Simulation summary

r2SCAN ΔSCF on r2SCAN+rVV10 geometries gives a surface Si atom (bonded to Cl and 2 Si, and to S of the adsorbate; 1.9 Å below the adsorbate-free surface's top heavy atom) beside reacted SO2 (inserted into a surface Si-Si bond) on Cl-covered Si(100)-p(2×1) with all dimers doubly occupied (one Cl per dimer Si) (θ = 0.85 nm⁻²) (remark: its lab check passed, but had no case like this; other products may be lower) a binding energy E_b of the silicon 2p3/2 level with respect to the vacuum level of the surface without adsorbates (calibrated to one measured line) of 105.94 eV, a XPS chemical shift of Si 2p3/2 from the substrate component of 1.02 eV, a Si 2p3/2 BE shift from the substrate line (initial-state part only) of 0.76 eV and a Si 2p3/2 XPS shift due to final-state effects, measured from the substrate's own peak of 0.26 eV.